DFT results

HSE06 gives a Cd(Al) center in YRu3AlSn in P-6m2 (substituted fraction x = 1/6) a D(E) averaged from about 0.4 eV below to about 0.4 eV above EF of 0.668 states/eV per atom.
r²SCAN gives a Rh(Ti) center in rutile (titania) (substituted fraction x = 1/16) a unit-cell parameter a of 4.596 Å, a c-axis lattice parameter of 2.959 Å, an average bond length at the dopant site (6 nearest neighbors) of 1.985 Å and a relative variation of the volume per atom of 0.143 %.
r²SCAN gives Na2AlBS4 in C2 a median optical transition energy of 7.194 eV.
r²SCAN predicts that a Si(As) center in indium(III) arsenide (substituted fraction x = 1/16) has a substitution energy E_sub of 1.68 eV.
PBEsol gives YCo4Sn2Ge4 in I-42m a formation energy per atom of -0.42 eV per atom.
LDA predicts that a P(O) center in cubic BZO (8.33% P doping) has a total magnetic moment per cell of 1 μB and a largest single-site spin moment (m_max) of 0.528 μB.
r²SCAN gives a (11-20)-oriented surface of MnNiF6 in R-3 (7.4 Å thick) a largest single-site spin moment (m_max) of 2.784 μB.
PBEsol predicts that a (010)-oriented surface of TaIr5 in Cmmm (17.4 Å thick) has a D(E) averaged from about 0.2 eV below to about 0.2 eV above EF of 0.810 states/eV per atom.
HSE06 gives Ca2Pt2Cd in Immm a calculated band gap of 0.00 eV.
LDA predicts that a (100)-oriented surface of Na2MgSnSe4 in I-4 (17.2 Å thick) has an ionization energy of 5.85 eV.
r²SCAN gives a (100)-oriented surface of Ba2SrGe6 in Immm (4.7 Å thick) a calculated band gap of 0.81 eV.
BEEF-vdW predicts that an Al(Cu) center in Cu2SiTe4 in P-42m (substituted fraction x = 1/8) (remark: doubtful: it includes the strain energy of another functional's geometry) has a substitution energy E_sub of -1.17 eV.